DFT results

At the optB88-vdW level, the Cu₂RhSc₃ (101̄0) surface (No. 164) (11.8-Å-thick slab) (remark: doubtful: it includes the strain energy of another functional's geometry) shows a surface energy of 1.7 J/m².

According to PBEsol+D3(BJ), Ba₈Br₈GeSi (No. 2) (remark: doubtful: it includes the strain energy of another functional's geometry) has a formation energy of -1.8 eV per atom.

At the r2SCAN+rVV10 level, Fe substituting for Pt (next to 3 Ca, 3 In, 1 La and 4 Pt) in CaLaPt4In2 (P-6m2) (1 in 16) (remark: doubtful) shows a net spin moment of the cell of 2.299 μB.

At the r²SCAN level, a substitutional Fe impurity at the Cu site in Al₅CuIr₄ (No. 123) (on 1 of 4 sublattice sites) shows a density of states within about 0.4 eV of the Fermi level of 0.195 states/eV per atom, a spin polarisation near the Fermi level of -5.66 %, a net spin moment of the cell of 1.393 μB and a largest spin moment on one atom of 1.698 μB.

According to PET-OMAD-S (machine-learned potential), a substitutional Si impurity at the C site in a sheet of CNb₂Se₂ (on 1 of 9 sublattice sites) has a substitution energy of 1.8 eV.

According to GGA-PBEsol, a substitutional Bi impurity at the Hg site in GeHgI₆K₂ (No. 146) (on 1 of 4 sublattice sites) has a substitution energy of 0.1 eV.

According to r2SCAN+D3(BJ), Ga₂SSe (No. 160) has a calculated smallest direct gap of 1.746 eV.

At the LDA level, Hf₂InMn (No. 123) shows a density of states within about 0.2 eV of the Fermi level of 0.400 states/eV per atom and a mean Fermi velocity of 2.773 10⁵ m/s.

According to HSE, Al₂O₆ScY (No. 31) has a mean distance from Y to its 8 nearest neighbours of 2.372 Å.

According to PET-OMat-S (machine-learned potential), a substitutional vanadium impurity at the Ta site (13-fold site) in MnTa₃ (No. 123) (on 1 of 24 sublattice sites) has a substitution energy of 0.3 eV.

At the HSE level, a sheet of Ag2CrBr6 (R-3) (1 layer) shows a largest spin moment on one atom of 3.068 μB.

At the r²SCAN level, beta-MgMoO₄ (No. 12) shows a lattice constant a of 10.29 Å, a lattice constant b of 9.277 Å and a lattice constant c of 7.041 Å.

At the r2SCAN+SOC level, a neutral Ga vacancy in CGaNb₃ (No. 63) (30-atom simulation cell, with respect to the elemental phases) (remark: doubtful: it includes the strain energy of another functional's geometry) shows a formation energy of 3.3 eV.

At the LDA level, a substitutional Pt impurity at the Co site (next to 6 Al and 6 Co) in Al₅Co₂Cu₅ (No. 156) (doped with 16.7% platinum) shows a density of states within about 0.4 eV of the Fermi level of 0.550 states/eV per atom, a spin polarisation near the Fermi level of -15.37 %, a net spin moment of the cell of 2.954 μB and a largest spin moment on one atom of 0.625 μB.

According to r2SCAN+rVV10, neutral F in an interstitial position in S₇SeSnW₃ (No. 156) (36-atom supercell) has a largest shift of a host atom of 0.138 Å.

At the GGA-PBEsol level, GaN₅Sc₄ (No. 71) (remark: doubtful) shows a mean electronic relative permittivity of 10.97 and a long-wavelength refractive index (mean over directions) of 3.313.

At the LDA level, the Hf₂Ni (101) surface (No. 140) (10.0-Å-thick slab) shows a work function of 3.9 eV.

According to r²SCAN, a neutral Li vacancy (4-fold site) in Li₂S (No. 62) (supercell size: 48 atoms, chemical potential limit: Li-rich) has a formation energy of 3.4 eV.

According to HSE, neutral O in an interstitial position in Al₄Rh₃Ru (No. 47) (32-atom supercell) has a density of states within about 0.4 eV of the Fermi level of 0.185 states/eV per atom.

According to HSE, the AsNaRb₂ (101̄0) surface (No. 194) (9.3-Å-thick slab) has an ionization potential of 2.4 eV.

At the SevenNet-l3i5 (machine-learned potential) level, a substitutional Ge impurity at the Sb site (next to 4 Ga) in AlGa₃PSb₃ (No. 38) (on 1 of 12 sublattice sites) shows a substitution energy of 0.0 eV.

At the HSE level, ScFe4Si2 (P42/mnm) shows a density of states within about 0.4 eV of the Fermi level of 0.395 states/eV per atom, a spin polarisation near the Fermi level of -18.73 % and a largest spin moment on one atom of 2.732 μB.

At the MACE-MPA-0 (machine-learned potential) level, a neutral Ag vacancy in AgBr₃Mn (No. 12) (30-atom simulation cell, with respect to the elemental phases) shows a formation energy of 0.1 eV.

At the MS0 level, P substituting for C (site 2 of 2) in Ti8C3N4 (C2/m) (1 in 6) (remark: doubtful: it includes the strain energy of another functional's geometry) shows a substitution energy of 2.0 eV.